{"compound": "TaVMoSi6", "space_group": "P2", "method": "AM05", "near-Fermi-level density of states (DOS, window half-width ≈ 0.2 eV) [states/eV per atom]": 0.406}
{"compound": "B2 AgCd", "system": "on the lattice of MgAg", "method": "DFT (PBEsol)", "bulk modulus B0 [GPa]": 110}